First-principles data

DFT-r2SCAN gives SrCaMn4Ge4 [Cmmm] an E_form of -0.45 eV/atom.

DFT-PBEsol predicts that rhombohedral Pb5Sn2S5Se2 [No. 160] has an E_form of -0.53 eV/atom.

DFT-PBEsol predicts that orthorhombic Y2PdPtAu2Ag2 [No. 21] has an E_form of -0.64 eV/atom.

DFT-PBEsol predicts that ZnAg2SnTe4 [I-42m] has an E_form of -0.15 eV/atom.

DFT-HSE06 predicts that monoclinic Pb2ZnSe3 [No. 9] has an E_form of -0.55 eV/atom.

DFT-r2SCAN gives orthorhombic Nb6Cd3Ag [No. 38] an E_form of 0.09 eV/atom.

DFT-PBEsol gives hexagonal zirconium monoxide [No. 189] an E_form of -2.79 eV/atom.

vdW-DF-C09 predicts that tetragonal VTiCN [No. 129] (remark: doubtful: it includes the strain energy of another functional's geometry) has an E_form of -1.41 eV/atom.